First-principles data

| Crystal | Case | Functional | Remark | Energy change of reaction from isolated reactants to adsorbed products [eV] |
|---|---|---|---|---|
| a-SiO2 with a surface OH coverage of 4.1 per nm² | reaction O-H* + HfCpCl3 → O-Hf(C5H5)Cl2* + HCl (HfCpCl3 = trichloro(cyclopentadienyl)hafnium) at a full inhibitor layer of acetic acid (bound by AcOH + OH* → C2H3O2* + H2O; 3.4 per nm²), 1.45 nm² supercell | ωB97M-V//r²SCAN+rVV10 | not checked against measurements; one patch of a glass that a learned potential made; the slab has a lower form | 0.42 |